First-principles data

Calculations on the reaction Mo(N(CH3)2)4(g) + 20/3 O3(g) → Mo(s) + 8 CO2(g) + 12 H2(g) + 4 NO(g) with rev-vdW-DF2 (remark: this method missed its lab check, putting depositions too far uphill) yield an electronic reaction energy of -33.74 eV, a reaction free energy with each gas at 1 bar (200 °C) of -45.89 eV, a reaction free energy with each gas at 1 bar (300 °C) of -47.97 eV and a reaction free energy with each gas at 1 bar (400 °C) of -50.06 eV.